Simulation summary

YInCu2O4 in P2/m by HSE06 (remark: doubtful: it includes the strain energy of another functional's geometry) => energy of mixing ΔE_mix (reference states: YCuO2 and InCuO2, both in space group R-3m) 25.72 meV per atom